When Ag4PbP10 in R3m is calculated with DFT (PBEsol), the density is 5.130 g/cc, the average nearest-neighbor distance is 2.293 angstrom, the lattice parameter a is 7.533 angstrom, the lattice constant c is 18.74 angstrom and the average Ag-site bond length (first coordination sphere) is 2.428 angstrom.
Experimentally, Au2S (cubic, Pn-3m) has a density of 11 g/cm³ (298 K). When orthorhombic gold sulfide Au2S in Cmcm, no. 63 is calculated with DFT (PBE), the density is 9.056 g/cc, the average nearest-neighbor distance is 2.371 angstrom, the lattice parameter a is 4.593 angstrom, the cell parameter along the b axis is 9.328 angstrom, the lattice constant c is 7.293 angstrom and the average Au-site bond length (first coordination sphere) is 2.510 angstrom.
We ran DFT (PBEsol) on Pb2SSe in P3m1 and found that its density is 6.566 g/cc, its average nearest-neighbor distance is 2.914 angstrom, its lattice parameter a is 5.045 angstrom, its lattice constant c is 6.027 angstrom and its average nearest-neighbor distance at the 4-coordinate Pb site is 2.924 angstrom.
We ran DFT (PBE) on tetragonal Al2NP in P-4m2, no. 115 and found that its density is 2.729 g/cc, its average nearest-neighbor distance is 2.074 angstrom, its lattice parameter a is 3.500 angstrom, its lattice constant c is 4.916 angstrom and its average nearest-neighbor distance at the 4-coordinate Al site is 2.149 angstrom.
When CoFe (phase not stated) is measured, the density is 8031 kg/m³. We ran DFT (PBE) on monoclinic CoFe intermetallic in C2/c, no. 15 and found that its density is 8.352 g/cc and its average nearest-neighbor distance is 2.448 angstrom.
We ran DFT (PBEsol) on rhombohedral lutetium samarium telluride LuSmTe2 in R-3m, no. 166 and found that its density is 8.366 g/cc, its average nearest-neighbor distance is 3.031 angstrom, its lattice parameter a is 4.305 angstrom, its lattice constant c is 21.53 angstrom and its average nearest-neighbor distance at the 6-coordinate Sm site is 3.139 angstrom.
When hexagonal palladium cobalt germanide PdCoGe in P6_3/mmc, no. 194 is calculated with DFT (PBEsol) (remark: not the ground state), the density is 10.01 g/cc, the average nearest-neighbor distance is 2.479 angstrom, the lattice parameter a is 4.184 angstrom, the lattice constant c is 5.208 angstrom and the average nearest-neighbor distance at the 14-coordinate Co site is 2.724 angstrom.
When FeIrPd2 in Fm-3m is calculated with DFT (PBEsol), the density is 13.54 g/cc, the average nearest-neighbor distance is 2.638 angstrom, the lattice parameter a is 6.092 angstrom and the average nearest-neighbor distance at the 8-coordinate Ir site is 2.638 angstrom.
When cubic barium hafnium ruthenium oxide Ba2HfRuO6 in Fm-3m, no. 225 (+0.75% uniaxial deformation along [001]) is calculated with r2SCAN meta-GGA, the density is 7.912 g/cc, the average nearest-neighbor distance is 2.192 angstrom, the shortest Hf nearest-neighbour distance is 2.067 angstrom, the longest Hf–X distance (X = first-shell neighbor) is 2.084 angstrom and the avg. transverse strain εT is -0.164 %.
We ran DFT (PBE) on rhombohedral LaSSeTl in R3m, no. 160 and found that its density is 6.037 g/cc, its average nearest-neighbor distance is 3.028 angstrom, its lattice parameter a is 4.360 angstrom, its lattice constant c is 22.77 angstrom and its average nearest-neighbor distance at the 6-coordinate La site is 2.969 angstrom.
When InScN2 in P3m1 is calculated with DFT (PBE), the density is 5.122 g/cc, the average nearest-neighbor distance is 2.132 angstrom, the lattice parameter a is 3.586 angstrom, the lattice constant c is 21.87 angstrom and the average nearest-neighbor distance at the 4-coordinate Sc site is 2.120 angstrom.
We ran DFT (PBEsol) on trigonal BaMgO8P2Rb2 in P-3m1, no. 164 and found that its density is 4.487 g/cc, its average nearest-neighbor distance is 1.851 angstrom, its lattice parameter a is 5.509 angstrom, its lattice constant c is 7.356 angstrom and its average Rb-site bond length (first coordination sphere) is 2.663 angstrom.